DFT results

Calculations on the recoil ejection of AlO from the surface of initially adsorbate-free Al(111) slab with O added at an areal density of 21.8 nm⁻² (kick along the outward normal to the group AlO as a whole with ligands that it shared with its neighbours, which has 4 Al-Al, 3 Al-O and 2 O-Al bonds to the surface and whose Al lies 0.66 Å below the highest atom, 0.83 nm² cell at 0 K, one trajectory after a recoil of 15.28 eV) with r²SCAN molecular dynamics yield a magnetic moment summed over the atomic spheres of the AlO at 66.61 fs of 0.36 Bohr magnetons, a magnetic moment summed over the atomic spheres of the AlO at 83.74 fs of 0.44 Bohr magnetons and a magnetic moment summed over the atomic spheres of the AlO at 102.73 fs of 0.46 Bohr magnetons.